First-principles data

| Formula | Case | Functional | Remark | Electron binding energy of occupied level 8, numbered downward from the highest with degenerate levels taken together [eV] | Electron binding energy of occupied level 9, numbered downward from the highest with degenerate levels taken together [eV] | Electron binding energy of occupied level 10, numbered downward from the highest with degenerate levels taken together [eV] | Electron binding energy of occupied level 11, numbered downward from the highest with degenerate levels taken together [eV] | Electron binding energy of occupied level 12, numbered downward from the highest with degenerate levels taken together [eV] | Electron binding energy of occupied level 13, numbered downward from the highest with degenerate levels taken together [eV] |
|---|---|---|---|---|---|---|---|---|---|
| gaseous Te(NH2)(OtBu) | name: amido(tert-butoxo)tellurium | G0W0@ωB97X-D3(BJ)//ωB97X-D3(BJ) | not checked against measurements | 13.6 | 14.1 | 14.3 | 15.5 | 15.8 | 16.8 |